r2SCAN gives H interstitial in amorphous InGaZnO₄ (q = -1, hydroxyl with O–Zn = 1.96 Å and O–Ga = 2.01 Å, next O at 1.81 Å from H) (remark: a learned potential made the glass; this method's wavenumbers just missed their lab check) a harmonic vibrational frequency of the O-H stretch of 3406 cm⁻¹, a r(O–H) of 0.980 Å and a Q_B(H) of 0.61 e. HSE06 predicts that a Pd(Hf) center in baddeleyite-type hafnium oxide (N↑ − N↓ equivalent to 1 μB at q = -1 and 0 μB at q = -2, higher-lying local minimum at q = -1) (remark: the carrier changes its orbital on the way; the host also self-traps holes; from an extrapolated curve; such barriers missed their lab check, and real ones can be far lower) has a classical barrier to hole trapping by the defect in charge state -2, from configuration-coordinate curves of 0.21 eV. B2GP-PLYP-D3(BJ)//ωB97X-D3(BJ) predicts that the gas-phase ion-pair formation e⁻ + Rh(Me-amd)(CO) → Rh(CO)⁺ + Me-amd⁻ + e⁻ (Me-amd: N,N'-dimethylacetamidinato) (remark: not checked against measurements) has a 0 K thermochemical limit for the reaction of 9.57 eV. r²SCAN+rVV10 gives tetragonal (P42/nmc) Hf0.5Zr0.5O2 with Nd on 18.8% of the cation sites and compensating vacancies on 4.69% of the O sites (stress-free, one quasi-random Hf13Zr13Nd6O61 cell) (remark: this method missed its lab check; the tetragonal cell is distorted, and is tetragonal only on average; the cell is held, and may deform if free; nearer to cubic than to tetragonal) a mean static dielectric constant at fixed strain of 32.9, a lowest eigenvalue of the clamped static dielectric tensor of 27.5, a second-largest principal static permittivity at constant strain of 32.4 and a highest principal static relative permittivity at constant strain of 38.7. G₀W₀@r²SCAN + r²SCAN relaxation energies gives Sb on Al's site in α-Al2O3 [R-3c] (remark: a charge may not be stable; an unsure finite-size correction; the host's gap may be too narrow; not converged with the cell's size; not checked against measurements) a charge-state transition level (2−/4−) referenced to the VBM of 8.79 eV. HSE06 predicts that D022 TaPd3 [I4/mmm] (r2SCAN structure) has an average carrier speed at the Fermi level of 7.44 ×10⁵ m/s. dielectric-dependent range-separated hybrid r²SCAN predicts that Hf adatom on freestanding monolayer 1T-HfSe₂ (remark: such values missed their lab check) has a charge-state transition level (0/1−) referenced to the VBM of 1.57 eV, a charge-state transition level (0/1−) under the CBM of 0.48 eV and an ε(0/-1) − E_vac of -4.92 eV. rev-vdW-DF2//r²SCAN+rVV10 predicts that H₂S adsorbed on GaAs(100)-(2×2), ending in As dimers with one H each (molecular adsorbate, areal density 0.78 nm⁻²) (remark: not checked against measurements) has an adsorption energy (negative if bound) of -0.27 eV. optB88-vdW//rev-vdW-DF2 predicts that the elementary step CH₃C* → CH₃* + C* on the silicon-terminated (011) surface of PtSi (indexed with b < a < c) (remark: not checked against measurements; the surface itself rearranges) has an energy of reaction with all species adsorbed separately of 0.43 eV. LDA gives 12.5 cat.% La + 6.25 cat.% Ge co-doped tetragonal HfO₂ (P42/nmc) with compensating O vacancies on 3.12% of O sites (0 GPa, Hf₂₆La₄Ge₂O₆₂ quasirandom supercell, single configuration) (remark: not checked against measurements; the tetragonal cell is distorted, and is tetragonal only on average) a shortest axis of the pseudocubic unit cell of 5.080 Å, a second-longest pseudocubic lattice parameter of 5.097 Å and a length of the longest pseudocubic cell edge of 5.124 Å. rev-vdW-DF2//r²SCAN+rVV10 gives the reaction Ru(tmm)(CO)3 → Ru(tmm)(CO)2* + CO* (Ru(tmm)(CO)3 = tricarbonyl(trimethylenemethane)ruthenium) at a full inhibitor layer of pentanenitrile (bound by BuCN → C5H8N* + ½ H2; 2.5 per nm²), less one molecule per cell, on Ru (0001), bare (1.57 nm² surface unit cell) (remark: not checked against measurements; the inhibitors move aside, over an unknown barrier) a reaction energy to the adsorbed products, relative to the separated reactants of -2.77 eV. r2SCAN predicts that non-polar orthorhombic (Pbcn) HfO2 with Al on 6.25% of the cation sites, compensating vacancies on 1.56% of the O sites and uncompensated vacancies on 1.56% of the O sites (stress-free, one quasi-random Hf30Al2O62 cell) (remark: not checked against measurements) has a shortest axis of the pseudocubic unit cell of 4.888 Å, a second-longest pseudocubic lattice parameter of 5.186 Å and a length of the longest pseudocubic cell edge of 5.683 Å. RPBE gives Cl in place of Si at the Σ3 (112)[1-10] symmetric tilt boundary of CaF2-structure CoSi₂ (area per solute atom of 1.04 nm²) (remark: not checked against measurements; the fracture surfaces are metastable) a change in ideal work of separation per segregant atom, Rice-Wang thermodynamic model, segregant at its most favourable site on either fracture surface (negative if embrittling) of -3.29 eV. RPBE//r²SCAN+rVV10 predicts that the reaction Ga(CH3)3(g) → Ga(CH3)2* + CH3* (dissociative adsorption; Ga(CH3)2 goes to the N atom and CH3 to the Al atom) at two bonded surface atoms (bare Al and bare N) on clean AlN(10-10) (1.23 nm² cell) (remark: not checked against measurements) has a product energy referenced to the separated reactants of -1.20 eV. LDA gives polar orthorhombic (Pca21) ZrO2 with Ca on 3.12% of the cation sites and compensating vacancies on 1.56% of the O sites ((001) film at -1% biaxial strain, one quasi-random Zr31CaO63 cell, single domain, axis 1 the long one and 3 along the polarization as counted from fluorite) (remark: not checked against measurements) a piezoelectric coefficient e33 of -1.36 C/m², a piezoelectric coefficient e31 of -0.44 C/m², a piezoelectric coefficient e32 of -1.77 C/m², a piezoelectric coefficient e15 of -0.02 C/m² and a piezoelectric coefficient e24 of 0.82 C/m². r²SCAN+rVV10 gives C2H2 adsorbed on hydroxylated monoclinic ZrO2(-111), with 4.5 bridging OH per nm² (coverage 0.75 per nm², intact) (remark: a bond of the surface opens) a deformation energy of the substrate of 2.06 eV, an E_def(adsorbate) of 2.65 eV, an interaction energy of the deformed adsorbate and surface of -5.36 eV, a change in nonlocal dispersion energy on adsorption of -0.19 eV, a ΔZPE of adsorption of 0.14 eV and a highest harmonic wavenumber of the adsorbate of 3128 cm⁻¹.